Simulation summary

TaVC2 (#186), at 5 GPa / DFT-r2SCAN / density of states within about 0.2 eV of the Fermi energy: 0.552 states/eV per atom
LaZn3C2 (#191) / WC (remark: doubtful) / density of states within about 0.2 eV of the Fermi energy: 0.354 states/eV per atom
Ti2BiAlO6 (#123), at 10 GPa / DFT-PBEsol / density of states within about 0.2 eV of the Fermi energy: 0.130 states/eV per atom
PdAuAgPb (R-3m), at 5 GPa / DFT-PBE / density of states within about 0.2 eV of the Fermi energy: 0.319 states/eV per atom
Ir2PtPdSi4 (#6) / DFT-r2SCAN / density of states within about 0.2 eV of the Fermi energy: 0.132 states/eV per atom
TaRuAlCo (#47), on the lattice of TaRuIrCo / DFT-r2SCAN / density of states within about 0.2 eV of the Fermi energy: 0.807 states/eV per atom / ⟨vF⟩: 3.364 10⁵ m/s / spin polarisation in the vicinity of the Fermi level: -6.05 % / largest local magnetic moment (spin contribution): 0.513 μB
Nb2VN3 (#164), at 1.5 GPa / DFT-r2SCAN / density of states within about 0.2 eV of the Fermi energy: 0.581 states/eV per atom
Ni4MnCu3 (#139) / DFT-PBEsol / density of states within about 0.2 eV of the Fermi energy: 0.956 states/eV per atom / spin polarisation in the vicinity of the Fermi level: -23.21 % / largest local magnetic moment (spin contribution): 3.266 μB
PdAuSn8 (#21) / DFT-PBE / density of states within about 0.2 eV of the Fermi energy: 0.374 states/eV per atom
MnP-type IrSi (#62) / WC / density of states within about 0.2 eV of the Fermi energy: 0.372 states/eV per atom
layered LiNiO2 (R-3m), +0.8% biaxial strain in the (0001) plane / DFT-PBEsol / density of states within about 0.2 eV of the Fermi energy: 0.589 states/eV per atom / ⟨vF⟩: 1.619 10⁵ m/s / spin polarisation in the vicinity of the Fermi level: 99.86 % / largest local magnetic moment (spin contribution): 0.736 μB / energy difference ΔE with respect to the unstrained lattice: 0.953 meV per atom / avg. in-plane stress (+ = tension): 2.674 GPa
half-Heusler LuAuSn, -1.6% uniaxial strain along [001] / PBE+D3(BJ) / density of states within about 0.2 eV of the Fermi energy: 0.077 states/eV per atom
BiP6 (#12), +0.5% uniaxial strain along [001] / DFT-PBEsol / density of states within about 0.2 eV of the Fermi energy: 0.406 states/eV per atom / energy difference ΔE with respect to the unstrained lattice: 0.042 meV per atom / uniaxial stress (tension positive): 0.218 GPa
SnGe (#186), +1.2% uniaxial strain along [0001] / DFT (LDA) / density of states within about 0.2 eV of the Fermi energy: 0.034 states/eV per atom / energy difference ΔE with respect to the unstrained lattice: 1.447 meV per atom / uniaxial stress (tension positive): 1.370 GPa
NbAg (#194) / DFT-PBEsol / density of states within about 0.2 eV of the Fermi energy: 1.082 states/eV per atom / ⟨vF⟩: 2.464 10⁵ m/s
Cr (Im-3m) / WC+SOC / density of states within about 0.2 eV of the Fermi energy: 0.680 states/eV per atom / ⟨vF⟩: 5.384 10⁵ m/s